Calculated properties

trigonal Ce2O2(CN2) [P-3m1] was studied in r2SCAN, where its modulus of rigidity equals 21 GPa and its modulus of elasticity equals 59 GPa.
Within r²SCAN+rVV10, rhombohedral Na2CuBe3P3 [R3m] is found to have a magnetic moment per atom of 0.00 μB per atom.